[DD-r2SCAN] bixbyite In2O3, molybdenum–zinc complex (Mo_In–Zn_In), global-minimum configuration found for each charge state (remark: not checked against measurements): lowest principal value of the elastic dipole (positive if it expands the crystal) (charge +2, Fermi level at the valence band top) = -7.3 eV, middle principal value of the elastic dipole (positive if it expands the crystal) (charge +2, Fermi level at the valence band top) = -5.2 eV, highest principal value of the elastic dipole (positive if it expands the crystal) (charge +2, Fermi level at the valence band top) = -2.6 eV
[rev-vdW-DF2] gaseous HfC14H28O5 in the saturated vapor over solid Hf2(acac)2(OiPr)6, 1-formula-unit primitive cell of a hypothetical P-1 molecular crystal, packed as in the analogous Zr compound (remark: this method missed its lab check on differences between like compounds; melting and decomposition are ignored; this method overstates metal-organics' vapor pressures, on average over tenfold; this functional's sublimation energies depend on the pseudopotentials): mole fraction (at the temperature where the vapor pressure is 1 Torr) = 0.00068
[r2SCAN+rVV10] clean (110) surface of copper, etch step CHF3(g) → CHF2 (on 2 Cu) + F (on 2 Cu) (CHF3 breaking its C-F bond), surface area of 1.08 nm² per cell (remark: not checked against measurements): adsorption energy before reaction (negative if bound) = -0.27 eV, reaction energy (from the separated reactants to the product) = -0.67 eV
[r2SCAN+rVV10] clean rutile-type SnO2(110), etch step CH2F2(g) → CH2F (on 1 O and 1 Sn) + F (on 1 Sn) (CH2F2 breaking its C-F bond), simulation cell of 1.29 nm² (remark: not checked against measurements; sensitive to the slab's thickness): activation barrier (from the adsorbed state) = 1.11 eV, transition-state energy (relative to the separated reactants) = 0.13 eV, reverse barrier = 2.59 eV
[LAK on r2SCAN geometries] a-In-Zn-O (cation ratio In:Zn = 5:1), O atom (bonded to 3 In at 2.06 to 2.18 Å), undefected host, quenched structure no. 3 (remark: such values missed their lab check; a learned potential made the glass): quadrupole coupling C_Q of ¹⁷O = 4.81 MHz
[PBEsol on HSE06 geometries] wurtzite AlN in P63mc, magnesium–magnesium complex (Mg_Al–Mg_Al), charge 0, spin 1, about Cs symmetry, nucleus: Al with 4 N at 1.86 to 1.90 Å, 1.87 Å from the atom with the most spin, mean of 2 alike: quadrupole coupling eQVzz/h of ²⁷Al = 4.01 MHz, net spin on the atom (in its Voronoi cell) = 0.000 electrons
[LAK with a full core hole on r2SCAN geometries] a-Ga-Zn-O (cation ratio Ga:Zn = 1:5), O atom (neighbours Zn at 1.89 Å (which has 4 O), Zn at 1.96 Å (4 O), Zn at 1.99 Å (4 O), Zn at 2.00 Å (4 O)), quenched sample no. 1, free of defects, convolved with a 1 eV broadening function, energies calibrated on the observed peak of ZnO (remark: such values missed their lab check; a learned potential made the glass): onset of the O K-edge absorption (where the cross-section reaches 0.25 Mb) = 532.33 eV, centroid of the O K-edge absorption (over 528 to 548 eV) = 538.60 eV, peak energy of the O K-edge absorption (1st of 2 peaks) = 534.3 eV, peak energy of the O K-edge absorption (2nd of 2 peaks) = 543.6 eV
[HSE06] antiferrodistortive TiSrO3, osmium on the titanium site, charge +3, spin 1/2, about C1 symmetry, nucleus: O with 1 Os at 1.87 Å, 1 Ti at 2.16 Å and 2 Sr at 2.81 to 2.82 Å, 1.87 Å from the atom with the most spin, mean of 2 alike (remark: some of the distortion may be the host's own): isotropic ¹⁷O hyperfine coupling a = -6.95 MHz, axial ¹⁷O hyperfine coupling b (A∥ = a + 2b) = -17.4 MHz, net spin on the atom (in its Voronoi cell) = 0.108 electrons, net s spin on the atom (in its PAW sphere) = 0.001 electrons, net p spin on the atom (in its PAW sphere) = 0.080 electrons
[HSE06 (partly with r2SCAN force constants) + T-matrix and Boltzmann transport] beta-SiC, lead on the carbon site, q = +3, S = 3/2, without phonon–carrier scattering, n_def = 1×10²⁰ cm⁻³ (remark: the same calculation in r2SCAN missed its lab check on dopants that give free carriers; the defect's scattering is probably a little low; leaves out scattering by the defect's spin or reorientation; from a small supercell, whose images affect the defect strongly): mean phonon-defect scattering rate from the force-constant change alone (2 THz) = 0.30 ns⁻¹, mean phonon-defect scattering rate from the force-constant change alone (3 THz) = 1.6 ns⁻¹, mean phonon-defect scattering rate from the force-constant change alone (4 THz) = 6.0 ns⁻¹, mean phonon-defect scattering rate from the force-constant change alone (6 THz) = 240 ns⁻¹, mean phonon-defect scattering rate from the force-constant change alone (8 THz) = 180 ns⁻¹, mean phonon-defect scattering rate from the force-constant change alone (12 THz) = 140 ns⁻¹
[G0W0@ωB97X-D3(BJ)//ωB97X-D3(BJ)] gaseous NFCl, name: chlorofluoronitrogen (remark: not checked against measurements): binding energy of occupied level 1 (counted from the highest, with levels of like energy grouped) = 11.2 eV, binding energy of occupied level 2 (counted from the highest, with levels of like energy grouped) = 12.6 eV, binding energy of occupied level 3 (counted from the highest, with levels of like energy grouped) = 12.9 eV, binding energy of occupied level 4 (counted from the highest, with levels of like energy grouped) = 13.4 eV, binding energy of occupied level 5 (counted from the highest, with levels of like energy grouped) = 13.6 eV, binding energy of occupied level 6 (counted from the highest, with levels of like energy grouped) = 13.9 eV
[LDA] Ca/Ta co-substituted Pca2₁ Hf0.5Zr0.5O2 (Ca on 3.12% of cation sites, Ta on 6.25% of cation sites), zero external stress, single Zr15Hf14Ta2CaO64 SQS cell, concerted ferroelectric switching by O migration across the cation layers via Pbcm (remark: the same calculation in r2SCAN+rVV10 missed its lab check; real films switch at far lower fields): intrinsic coercive field from the path's steepest slope (forward) = 17.2 MV/cm, intrinsic coercive field from the path's steepest slope (backward) = 17.4 MV/cm
[r2SCAN+rVV10] a rearranged form of bare C54-TiSi2(001), after adsorbing 11.5 N per nm², 1.57 nm² cell (remark: a rebuilt layer, which a real surface needn't reach): mean Bader charge before the modification (surface Ti bonded to 1 N of the added atoms) = 1.27 e, mean Bader charge after the modification (surface Ti bonded to 1 N of the added atoms) = 1.35 e, mean length of the intact back bonds to Si, Ti before the modification (surface Ti bonded to 1 N of the added atoms) = 2.685 Å, mean length of the intact back bonds to Si, Ti after the modification (surface Ti bonded to 1 N of the added atoms) = 2.707 Å